r2SCAN+rVV10 predicts that PH₃/m-HfO₂(001) (clean surface) (coverage 0.95 per nm², intact) (remark: the surface is metastable, as it has a lower form) has an E_def(surface) of 0.12 eV, an E_def(adsorbate) of 0.07 eV, an adsorbate-surface interaction energy E_int at the adsorbed geometry of -1.15 eV, a non-local dispersion part of the adsorption energy of -0.20 eV, a ΔE_ZPE on adsorption of 0.09 eV and a largest harmonic wavenumber of the adsorbed species of 2501 cm-1. r2SCAN+rVV10 gives Zr(NMe2)4 adsorbed on hydroxylated α-Al2O3(0001), with 15.3 bridging OH per nm² (coverage 0.73 per nm², intact) an E_def(surface) of 0.45 eV, an E_def(adsorbate) of 0.98 eV, an adsorbate-surface interaction energy E_int at the adsorbed geometry of -2.93 eV and a non-local dispersion part of the adsorption energy of -0.91 eV. r2SCAN+rVV10 gives AlHMe2 adsorbed on β-Si3N4(0001) with 6.0 NH2 and 6.0 NH per nm² (coverage 0.67 per nm², intact) an E_def(surface) of 0.41 eV, an E_def(adsorbate) of 0.38 eV, an adsorbate-surface interaction energy E_int at the adsorbed geometry of -2.43 eV and a non-local dispersion part of the adsorption energy of -0.25 eV. r2SCAN+rVV10 gives TaCl5 adsorbed on dried amorphous SiO2, with strained, exposed Si and 1.4 free OH per nm² (coverage 0.69 per nm², intact) (remark: one small patch, and a learned potential made the glass; the surface is metastable, as it has a lower form; at best metastable, as a reacted form is lower in r2SCAN+rVV10; a bond of the surface opens) an E_def(surface) of 2.08 eV, an E_def(adsorbate) of 1.00 eV, an adsorbate-surface interaction energy E_int at the adsorbed geometry of -4.39 eV, a non-local dispersion part of the adsorption energy of -0.58 eV, a ΔE_ZPE on adsorption of 0.02 eV and a largest harmonic wavenumber of the adsorbed species of 423 cm-1. r2SCAN+rVV10 predicts that SiMe3Cl adsorbed on bare anatase TiO2(101) (coverage 0.86 per nm², intact) (remark: at best metastable, as a reacted form is lower in r2SCAN+rVV10) has an E_def(surface) of 0.07 eV, an E_def(adsorbate) of 0.10 eV, an adsorbate-surface interaction energy E_int at the adsorbed geometry of -0.92 eV and a non-local dispersion part of the adsorption energy of -0.38 eV. r2SCAN+rVV10 predicts that the Co(CO)₃(NO) adsorption complex on clean W(110) (coverage 0.88 per nm², intact) has an E_def(surface) of 0.59 eV, an E_def(adsorbate) of 5.51 eV, an adsorbate-surface interaction energy E_int at the adsorbed geometry of -12.24 eV and a non-local dispersion part of the adsorption energy of -0.81 eV. r2SCAN+rVV10 gives O3 adsorbed on bare GaN(10-10) (coverage 1.01 per nm², intact) (remark: at best metastable, as a reacted form is lower in r2SCAN+rVV10) an E_def(surface) of 0.74 eV, an E_def(adsorbate) of 1.50 eV, an adsorbate-surface interaction energy E_int at the adsorbed geometry of -4.93 eV, a non-local dispersion part of the adsorption energy of -0.20 eV, a ΔE_ZPE on adsorption of 0.05 eV and a largest harmonic wavenumber of the adsorbed species of 914 cm-1. r2SCAN+rVV10 gives HF adsorbed on a free monolayer of MoS2 (coverage 0.72 per nm², intact) an E_def(surface) of 0.00 eV, an E_def(adsorbate) of 0.01 eV, an adsorbate-surface interaction energy E_int at the adsorbed geometry of -0.17 eV, a non-local dispersion part of the adsorption energy of -0.06 eV, a ΔE_ZPE on adsorption of 0.04 eV and a largest harmonic wavenumber of the adsorbed species of 3869 cm-1. r2SCAN+rVV10 predicts that BuNH2 adsorbed on bare Co(0001) (coverage 1.19 per nm², intact) has an E_def(surface) of 0.14 eV, an E_def(adsorbate) of 0.06 eV, an adsorbate-surface interaction energy E_int at the adsorbed geometry of -1.64 eV and a non-local dispersion part of the adsorption energy of -0.49 eV. r2SCAN+rVV10 predicts that NiCp2 adsorbed on Ir(111), with a quarter layer of O in fcc hollows (2×2) (coverage 0.98 per nm², intact) (remark: partly dissociated, with a bond stretched by over 18%) has an E_def(surface) of 0.38 eV, an E_def(adsorbate) of 4.21 eV, an adsorbate-surface interaction energy E_int at the adsorbed geometry of -6.38 eV and a non-local dispersion part of the adsorption energy of -1.08 eV. r2SCAN+rVV10 gives SF₄ adsorbed on Cl-terminated Si(100)-(2×1) with one Cl per dimer atom (coverage 0.85 per nm², intact) (remark: at best metastable, as a reacted form is lower in r2SCAN+rVV10) an E_def(surface) of 0.00 eV, an E_def(adsorbate) of 0.00 eV, an adsorbate-surface interaction energy E_int at the adsorbed geometry of -0.24 eV, a non-local dispersion part of the adsorption energy of -0.15 eV, a ΔE_ZPE on adsorption of 0.01 eV and a largest harmonic wavenumber of the adsorbed species of 855 cm-1. r2SCAN+rVV10 predicts that CH₄ on hydroxylated β-Ga₂O₃(010) (5.8 terminal and 5.8 bridging OH per nm²) (coverage 0.73 per nm², intact) has an E_def(surface) of 0.00 eV, an E_def(adsorbate) of 0.00 eV, an adsorbate-surface interaction energy E_int at the adsorbed geometry of -0.25 eV, a non-local dispersion part of the adsorption energy of -0.13 eV, a ΔE_ZPE on adsorption of 0.04 eV and a largest harmonic wavenumber of the adsorbed species of 3137 cm-1. r2SCAN+rVV10 predicts that H adatom on clean Re(0001) (coverage 0.95 per nm²) has an E_def(surface) of 0.05 eV, an adsorbate-surface interaction energy E_int at the adsorbed geometry of -3.29 eV, a non-local dispersion part of the adsorption energy of -0.04 eV, a ΔE_ZPE on adsorption of 0.19 eV and a largest harmonic wavenumber of the adsorbed species of 1148 cm-1. r2SCAN+rVV10 predicts that SiH₂Cl₂ on the Ti-ended clean TiN(111) slab (coverage 1.08 per nm², intact) (remark: the slab's magnetism is unchecked; the slab's magnetism is probably much exaggerated; at best metastable, as a reacted form is lower in r2SCAN+rVV10) has an E_def(surface) of 0.05 eV, an E_def(adsorbate) of 2.59 eV, an adsorbate-surface interaction energy E_int at the adsorbed geometry of -5.81 eV, a non-local dispersion part of the adsorption energy of -0.37 eV, a ΔE_ZPE on adsorption of -0.07 eV and a largest harmonic wavenumber of the adsorbed species of 1444 cm-1. r2SCAN+rVV10 gives O₂ on the bare GaAs(110) surface (coverage 0.74 per nm², intact) (remark: a bond of the surface opens) an E_def(surface) of 1.87 eV, an E_def(adsorbate) of 1.84 eV, an adsorbate-surface interaction energy E_int at the adsorbed geometry of -4.60 eV, a non-local dispersion part of the adsorption energy of -0.11 eV, a ΔE_ZPE on adsorption of 0.05 eV and a largest harmonic wavenumber of the adsorbed species of 751 cm-1. r2SCAN+rVV10 predicts that AsH₃ on the bare MgO(100) surface (coverage 0.71 per nm², intact) has an E_def(surface) of 0.01 eV, an E_def(adsorbate) of 0.00 eV, an adsorbate-surface interaction energy E_int at the adsorbed geometry of -0.33 eV, a non-local dispersion part of the adsorption energy of -0.14 eV, a ΔE_ZPE on adsorption of 0.04 eV and a largest harmonic wavenumber of the adsorbed species of 2203 cm-1.